Calculated properties

compound; space group; system; functional; remark; result
4H-carborundum; -; Cl–Ga complex (Cl_C–Ga_Si), polytype 4H, defect charge 0, positions: Si (4-fold C coordination, 1.89-1.90 Å) and C (4-fold Si coordination, 1.88-1.90 Å); r²SCAN; -; "q_Bader(C) averaged over 3 atoms 2.4 Å from the defect center -2.52 e; q_Bader(Si) averaged over 2 atoms 2.8 Å from the defect center 2.75 e; Q_Si (Bader, single atom at r = 3.1 Å from the defect centre) 2.00 e; 3-atom average QTAIM charge for the lower-valued of 2 kinds of C site 3.3 Å from the defect centre -2.80 e; q_Bader(C) at 3.3 Å from the defect centre (mean of 2 atoms, higher-valued of 2 distinct sets there) -2.77 e; q_Bader(Si) averaged over 3 atoms 3.8 Å from the defect center 2.78 e"
held-flat layered hexagonal Al0.75Sc0.25N with O on the anion sublattice (6.25% of sites) and compensating vacancies on the cation sublattice (2.08% of sites); -; Al35Sc12N45O3 SQS supercell, one configuration, coherent with wurtzite (0001) at -2% biaxial strain; r²SCAN+rVV10; -; "volume per cation 19.77 Å^3; lattice constant ratio (c/a) 1.451; mean in-plane stress (tensile positive) -39.4 GPa"
α-cristobalite SiO2(101) with 4.9 single silanols per nm²; -; "reaction O-GeH3* + NH3 → O-GeH2(NH2)* + H2 (co-reactant's ligand exchange; following O-H* + Ge2H6 → O-GeH3* + GeH4; the grafted Ge is bonded to one O of the surface; GeH3 = germyl), 1.63 nm² cell"; rev-vdW-DF2//r²SCAN+rVV10; not checked against measurements; "ΔE_ads of the pre-reaction complex (negative when bound) -0.70 eV; reaction energy with reactants and products at infinite separation -0.38 eV; reaction energy ΔE_r before product desorption, referenced to the separated reactants -0.44 eV; desorption energy of the gaseous byproduct 0.06 eV"
a single Pb adatom on Si(111), with one Cl on each top Si atom; -; -; r²SCAN+rVV10; may depend on the cell and k-mesh; "shortest interatomic distance to Cl at the top of the lowest hopping barrier 2.74 Å; adatom height at the transition state of the easiest hop, relative to the clean surface's outermost atom 0.66 Å; abs(m_s) of the adatom from Hirshfeld partitioning, saddle point of the lowest-barrier hop 0.50 Bohr magnetons"
α-Al2O3 (0001) (hydroxylated, bridging OH: 15.3 nm⁻²); -; "Cl atom (in Cl5Ga2; bonded to Ga; accepting an H bond from O; Cl-Ga 2.20 Å; one of 2 alike) of the adsorbed product of the step O-H* + Ga2Cl6 → O-Ga2Cl5* + HCl, 0.73 nm⁻² coverage"; PBEsol ΔSCF on r²SCAN+rVV10 geometries; "its lab check passed, but had no case like this; the product may have lower forms"; E_B(Cl 2p3/2) (adsorbate-free surface E_vac = 0, calibrated to one experimental line) 202.39 eV
Ga2O3 in the amorphous state; -; reaction Ga-O + NH3 → Ga-NH2 + H-O of one molecule with one Ga-O bond, scission of a representative 1.84 Å bond, with 4 O around the attacked gallium and 3 Ga around the leaving oxygen, whose other bonds lie 114° and 114° from it; r²SCAN+rVV10; "this method missed its lab check on reaction energies; a learned potential made the glass; other bonds change too; the search is unsure in glasses with a metal; the attacked bond doesn't fully break; includes a lasting rearrangement of the glass"; product-state energy with the free molecule plus empty glass as the zero of energy (negative = more stable) 1.01 eV
gaseous GeCl(OH)2; -; name: chlorodihydroxogermanium; G0W0@ωB97X-D3(BJ)//ωB97X-D3(BJ); not checked against measurements; "ionization energy of occupied level 1, counted from the highest, degenerate levels grouped 9.4 eV; ionization energy of occupied level 2, counted from the highest, degenerate levels grouped 11.9 eV; ionization energy of occupied level 3, counted from the highest, degenerate levels grouped 12.0 eV; ionization energy of occupied level 4, counted from the highest, degenerate levels grouped 12.2 eV; ionization energy of occupied level 5, counted from the highest, degenerate levels grouped 12.7 eV; ionization energy of occupied level 6, counted from the highest, degenerate levels grouped 12.7 eV"
CoSi2; Fm-3m; cleavage through a sheet of Ni on Co sites in the (111) plane, fluorite-type structure, 2.05 Ni per nm² or 1 per 4 primitive cells of the plane, neutral cell, cut between atomic planes 1.53 Å apart, with Si outermost on both sides; r²SCAN; not checked against measurements; "segregation energy per Ni atom from the bulk to the relaxed fracture surface (negative for an embrittler) -0.11 eV; relaxed (W_sep − W_sep,pure)/W_sep,pure -1.1 %; energy per unit cross-sectional area to cleave into two relaxed surfaces 3.32 J m-2"
(-111) surface of β-ZrF4; -; reaction Zr* + 4 F* + 3 HI(g) → Zr vacancy + ZrFI3(g) + 3 HF(g) at a top Zr atom (originally bonded to 6 F), 1.80 nm² supercell; r²SCAN+rVV10; this method missed its lab check on which materials etch; overall reaction energy per atom removed 3.63 eV
A-lanthanum(III) oxide; -; Ge–vacancy complex (Ge_La–V_La), charge -1, spin 1/2, about C1 symmetry, nucleus: La with 7 O at 2.28 to 2.88 Å, 2.88 Å from the atom with the most spin; HSE; this charge is never the stable one; "local spin population from Voronoi analysis -0.004 electrons; d-projected spin magnetization within the atom's PAW sphere -0.002 electrons"
polar Pca2₁ phase of HfO2 with 6.25 cat.% Ca and compensating vacancies on 3.12% of O sites; -; (001) film, 0% biaxial strain, one Hf30Ca2O62 SQS, lowest-barrier unconstrained switching path found, 32 f.u.; r²SCAN+rVV10; -; "V_TS per cation 33.54 Å^3; calculated electronic band gap (at the transition state) 4.1 eV"
TiN(100) with each replaced N exchanged for 3 Cl, 2.8 per nm², starting from the bare surface; -; recoil ejection of Ti from the surface, Ti kicked along the outward surface normal with 9.7 eV, bonded by 1 Ti-N and 4 Ti-Cl bonds, 0.48 Å beneath the topmost atom, 0.71 nm² supercell, T = 0 K, single trajectory; r²SCAN molecular dynamics; -; "potential energy change ΔV at 83.67 fs along the trajectory 7.43 eV; potential energy change ΔV at 106.13 fs along the trajectory 8.33 eV; potential energy change ΔV at 131.39 fs along the trajectory 7.93 eV; potential energy change ΔV at 159.46 fs along the trajectory 8.52 eV"